Calculated properties

A neutral Co-on-Al antisite in Fe2CoAl4 [I4/mmm] (28-atom cell) was studied in DFT (PBEsol) (remark: doubtful: the average over energy may be far from the value at the Fermi level itself, and can even change the other way), where its DOS within ~0.4 eV of E<sub>F</sub> equals 0.812 states/eV per atom.
Sr<sub>2</sub>CdAl<sub>7</sub> [No. 115] was studied in TPSS, where its DOS within ~0.4 eV of E<sub>F</sub> equals 0.247 states/eV per atom.
Iridium-site nickel in LaTa<sub>2</sub>Ir<sub>2</sub> [No. 139] (5.56% Ni) was studied in HSE06 hybrid DFT, where its DOS within ~0.4 eV of E<sub>F</sub> equals 0.508 states/eV per atom.
Within HSE06 hybrid DFT, a neutral gold-site vacancy (12-fold site) in Au<sub>7</sub>AgGa<sub>2</sub>Sb<sub>2</sub> [No. 139] (24-atom cell) is found to have a DOS within ~0.4 eV of E<sub>F</sub> of 0.368 states/eV per atom.
Cd substituting for Al (site 3 of 4) in GaAl2N2As [P3m1] (1 in 16) was studied in rMS-RPBEl, where its DOS within ~0.4 eV of E<sub>F</sub> equals 0.076 states/eV per atom.
Within SCAN, a neutral Ti vacancy (8-fold site) in Ti5Rh3 [P63/mcm] (32-atom cell) is found to have a DOS within ~0.4 eV of E<sub>F</sub> of 1.026 states/eV per atom.
Cl substituting for B in Sc2Rh4Pt2B [I4/mmm] (1 in 4) was studied in HSE06 hybrid DFT, where its DOS within ~0.4 eV of E<sub>F</sub> equals 0.496 states/eV per atom.
B2 WMo [Pm-3m] was studied in DFT-LDA, where its DOS within ~0.4 eV of E<sub>F</sub> equals 0.557 states/eV per atom.
A neutral P vacancy in HgP2 [P-3m1] (27-atom cell) was studied in TASK, where its DOS within ~0.4 eV of E<sub>F</sub> equals 0.190 states/eV per atom.
TaCo<sub>2</sub>In [No. 225] was studied in PBEsol+SOC, where its DOS within ~0.4 eV of E<sub>F</sub> equals 0.547 states/eV per atom, its highest spin magnetic moment among all atomic sites equals 1.025 Bohr magnetons and its maximum absolute m<sub>orb</sub> over all atomic sites equals 0.066 Bohr magnetons.
Within DFT (PBEsol), a neutral N interstitial in LaNi6Ge4 [P-6m2] (33-atom cell) is found to have a DOS within ~0.4 eV of E<sub>F</sub> of 0.558 states/eV per atom.
Within r2SCAN+rVV10, CoPtNiSi3 [R3m] is found to have a DOS within ~0.4 eV of E<sub>F</sub> of 0.453 states/eV per atom.
Within r2SCAN meta-GGA, Ag substituting for Sr in SrCuO2 [Cmcm] (1 in 8) is found to have a DOS within ~0.4 eV of E<sub>F</sub> of 0.165 states/eV per atom.
Within HSE06 hybrid DFT, cobalt-site rhenium in TaCo<sub>2</sub> [No. 227] (1 in 16) is found to have a DOS within ~0.4 eV of E<sub>F</sub> of 0.460 states/eV per atom, a spin polarization ratio near the Fermi energy of 38.38 % and a highest spin magnetic moment among all atomic sites of 2.179 Bohr magnetons.
Within DFT (PBEsol), tellurium-site phosphorus in CuCo<sub>2</sub>Te<sub>4</sub> [No. 141] (1 in 16) is found to have a DOS within ~0.4 eV of E<sub>F</sub> of 0.428 states/eV per atom.
Sulfur-site phosphorus in PdSeS [No. 156] (1 in 9) was studied in rev-vdW-DF2, where its DOS within ~0.4 eV of E<sub>F</sub> equals 0.380 states/eV per atom.
Ti<sub>2</sub>Ir<sub>13</sub>Rh [No. 38] (far pair) was studied in r2SCAN meta-GGA, where its DOS within ~0.4 eV of E<sub>F</sub> equals 0.724 states/eV per atom and its pair interaction energy E<sub>int</sub> (negative values indicate attraction) equals 0.077 eV.
Within MS-PBEl, aluminum-site indium (3-fold site) in IrAl<sub>3</sub> [No. 194] (1.85% In) (remark: doubtful: the cells may differ in a second way, such as a distortion that only some of them made, so their differences needn't come from the stated change) is found to have a DOS within ~0.4 eV of E<sub>F</sub> of 0.205 states/eV per atom.
A neutral beryllium-site vacancy (site 2 of 2) in C14 Be<sub>2</sub>W [No. 194] (36-atom cell) was studied in HSE06 hybrid DFT, where its DOS within ~0.4 eV of E<sub>F</sub> equals 0.204 states/eV per atom.
Within r2SCAN+SOC, PdTe<sub>2</sub> [No. 164] is found to have a DOS within ~0.4 eV of E<sub>F</sub> of 0.458 states/eV per atom.
Within HSE06 hybrid DFT, Cd substituting for Mg in Ba2MgAu3Zn4 [P-4m2] (1 in 4) is found to have a DOS within ~0.4 eV of E<sub>F</sub> of 0.450 states/eV per atom.
Within r2SCAN meta-GGA, rhodium-site silver (next to 8 Cu and 4 Rh) in Rh<sub>3</sub>Cu<sub>4</sub> [No. 139] (16.7% Ag) is found to have a DOS within ~0.4 eV of E<sub>F</sub> of 0.736 states/eV per atom.
Hf<sub>5</sub>VC<sub>2</sub>N<sub>4</sub> [No. 156] was studied in DFT (PBEsol), where its DOS within ~0.4 eV of E<sub>F</sub> equals 0.328 states/eV per atom.
rutile RuO<sub>2</sub> was studied in SCAN, where its DOS within ~0.4 eV of E<sub>F</sub> equals 0.587 states/eV per atom.